DFT results

r2SCAN predicts that CoAcN3 [C2/m, No. 12] has a formation energy per atom of -0.57 eV atom⁻¹.
r2SCAN gives EuKO2 [P6_3/mmc, No. 194] a site-resolved magnetic moment (Eu) of 6.00 μB and a site-resolved magnetic moment (O) of -0.10 μB.
r2SCAN+rVV10 gives HgRaO2 [R-3m, No. 166] a number of electrons in occupied 5d states per Hg atom of 9.6, a centroid of the occupied Hg 5d PDOS (E_VBM = 0) of -6.18 eV, a number of electrons in occupied 2p states per O atom of 5.3 and a centroid of the occupied O 2p PDOS (E_VBM = 0) of -1.53 eV.
r2SCAN gives PdRhMn2 [Cmmm, No. 65] a magnetization M of 0.00 μB per atom.
r2SCAN predicts that CaB2TeO6 [R-3, No. 148] has a formation energy per atom of -2.27 eV atom⁻¹.
r2SCAN shifted to the HSE06 gap predicts that SmPS [Pnma] has a refractive index for 589 nm light polarised parallel to the a-axis of 3.56, a refractive index n along [010] at λ = 589 nm of 3.70 and a refractive index along the c axis at 589 nm of 3.16.
r2SCAN+rVV10 predicts that Ta2AlTe4 [P2_1/c, No. 14] has a shortest Al–Te bond length of 2.72 Å and a shortest Ta–Te bond length of 2.81 Å.
r2SCAN predicts that UMgPb2O6 [P2_1/c, No. 14] has a second-order elastic constant C44 of 64.0 GPa, a second-order elastic constant C55 of 50.4 GPa, a second-order elastic constant C66 of 43.5 GPa, a second-order elastic constant C15 of -11.3 GPa, a second-order elastic constant C25 of -5.5 GPa and a second-order elastic constant C35 of -21.4 GPa.